First-principles data

PdGe2Te4 in R-3m by r²SCAN+rVV10 → C11 96.3 GPa, C12 26.2 GPa, C13 16.9 GPa, C33 44.0 GPa, C44 14.9 GPa, C14 -2.8 GPa